r2SCAN run on LiAgHfCl6 [P-31c] finished: mean Bader basin volume (Li) = 3.6 Å³, mean Bader basin volume (Ag) = 19.9 Å³, mean Bader basin volume (Hf) = 11.5 Å³, mean Bader basin volume (Cl) = 29.4 Å³
r2SCAN run on Sc3Ag4Si4 [Immm, no. 71] finished: nearest neighbours (Si–Si) = 2.28 Å, nearest neighbours (Ag–Si) = 2.39 Å, nearest neighbours (Sc–Si) = 2.94 Å
r2SCAN run on K2SrHfH8 [I-4, no. 82] finished: electron mass (in the ab plane) = 0.68 m_e, electron mass (along c) = 1.8 m_e
r2SCAN run on RbLa2C6O6N6Cl [P6_3/m, no. 176] finished: electron mass (in the ab plane) = 30 m_e
r2SCAN + spin-orbit coupling run on Li2SeCl6 [R-3, no. 148] finished: valence spin splitting = 0.00 meV, valence spin splitting coefficient α = 0.00 eV Å, conduction spin splitting = 0.00 meV, conduction spin splitting coefficient α = 0.00 eV Å
r2SCAN+U run on Sr3Fe2Ge3O12 [Ia-3d, no. 230] finished: nearest neighbours (Ge–O) = 1.77 Å, nearest neighbours (Fe–O) = 2.05 Å, nearest neighbours (Sr–O) = 2.49 Å
r2SCAN run on SrAu2Sn3 [C2/m, no. 12] finished: resistivity times mean free path along worst axis = 36.4 ×10⁻¹⁶ Ω m²
r2SCAN run on Cs3Na2CuF9 [P-3m1, no. 164] finished: states at the Fermi level per eV per atom of its element (Cu 3d) = 1.79, states at the Fermi level per eV per atom of its element (F 2p) = 0.88
r2SCAN+rVV10 run on CuH8C10O4F6 [P-1, no. 2] finished: formation energy = -0.8 eV per atom
r2SCAN run on Sc4WRu5 [P4/mmm, no. 123] finished: electrons per atom (filled shells, Sc 3d) = 1.8, band centre from the Fermi level (filled shells, Sc 3d) = -1.95 eV, electrons per atom (filled shells, W 5d) = 4.7, band centre from the Fermi level (filled shells, W 5d) = -3.76 eV, electrons per atom (filled shells, Ru 4d) = 7.5, band centre from the Fermi level (filled shells, Ru 4d) = -2.18 eV
r2SCAN shifted to the HSE06 gap + spin-orbit coupling run on LiPb2YSe4 [P2/m] finished: computed onset above band gap = 0.25 eV, onset of direct absorption at 10 per μm = 2.57 eV, direct absorption at 589 nm = 5.4 per μm, efficiency of an ideal solar cell 0.5 μm thick by direct absorption = 23.6 %
r2SCAN + spin-orbit coupling run on PbVSbO6 [P312, no. 149] finished: valence spin splitting = 0.00 meV, conduction spin splitting = 0.00 meV